Computed values

| crystal | space group | case | theory | result |
|---|---|---|---|---|
| Sc2MoO6 | P321 | element: O | harmonic phonons in HSE06 (as a correction to r2SCAN's) | lowest optical phonon at Γ (negative if imaginary) by HSE06 -12 cm⁻¹; highest phonon at Γ without the LO shift by HSE06 843 cm⁻¹; lowest phonon among the waves that double the cell (negative if imaginary) by HSE06 49 cm⁻¹; most imaginary phonon (negative, or 0 if there is none) by HSE06 -12 cm⁻¹; top of the phonon spectrum by HSE06 843 cm⁻¹ |
| Mg2TeO5 | Cmcm | element: O | harmonic phonons in HSE06 (as a correction to r2SCAN's) | lowest optical phonon at Γ (negative if imaginary) by HSE06 96 cm⁻¹; highest phonon at Γ without the LO shift by HSE06 866 cm⁻¹; lowest phonon among the waves that double the cell (negative if imaginary) by HSE06 59 cm⁻¹; most imaginary phonon (negative, or 0 if there is none) by HSE06 0 cm⁻¹; top of the phonon spectrum by HSE06 875 cm⁻¹; mean phonon frequency by HSE06 407 cm⁻¹ |